{"compound": "amorphous SiO2 surface with OH at an areal density of 4.1 nm⁻²", "system": "C atom (in a molecule with no bond to the surface; bonded to 3 H and C) of intact adsorbed EtSH, adsorbed at a surface density of 0.69 × 10¹⁴ per cm²", "method": "HSE06 ΔSCF on r2SCAN+rVV10 geometries", "remark": "not checked against measurements; one small patch, and a learned potential made the glass; the surface is metastable, as it has a lower form", "C 1s XPS chemical shift from C bound to 3 H and one C in gas-phase CH3CH2SH [eV]": -0.82}